DFT results

- As vacancy in the interfacial region between HfO2 and the In-terminated InAs(001) substrate, InAs side of interface 1 (upper cation-terminated (001) face, against HfO2), 1.9 Å deep, coordinated by 4 In: HSE (remark: one site in one model; one charge is only metastable; not converged with the cell's size; this method missed its lab check; includes rebonding) optical (vertical) defect level for charge +1 → 0, referenced to the valence band edge of InAs 1.14 eV, energy gained by relaxing the defect in charge state 0 from the geometry of charge state +1 0.34 eV, optical (vertical) defect level for charge 0 → +1, referenced to the valence band edge of InAs 0.21 eV, energy gained by relaxing the defect in charge state +1 from the geometry of charge state 0 0.59 eV, mass-weighted structural difference between the equilibrium geometries in charge states +1 and 0 13.4 amu^½ Å